First-principles data

triclinic V4Bi6CaO20 (P-1, no. 2), Pm_Ca, in the growth that favours it most | r2SCAN with HSE06 band edges (remark: further charges may be stable) | formation energy with Fermi level at valence band top (charge 0): 0.76 eV